Simulation summary

amorphous SiO₂ surface bearing 4.1 OH groups per nm², reaction O-[C6H15Si]* + Ru(EtCp)2 → O-Ru(EtCp)* + [C6H15Si]EtCp (Ru(EtCp)2 = bis(ethylcyclopentadienyl)ruthenium) at a full inhibitor layer of (tert-butyl)(dimethylamino)dimethylsilane (bound by SiMe2(tBu)(NMe2) + H* → SiC6H15* + C2H7N; 2.1 per nm²), less one molecule per cell,, at a gas pressure of 10 Pa, in a 1.45 nm² simulation cell by transition-state theory on rev-vdW-DF2//r2SCAN+rVV10 (remark: not checked against measurements; from a constrained structure, not a true saddle; one patch of a glass that a learned potential made; the slab has a lower form; with estimated vibrations) -> log10 of the rate constant from the adsorbed state in s⁻¹ at 250 °C -37.7